DFT results

- LiCuHfBr₆ [R3]: optB88-vdW volume 27.1 Å^3/atom
- Zr₂PdCu₃Al₂ [P3m1]: HISS volume 15.8 Å^3/atom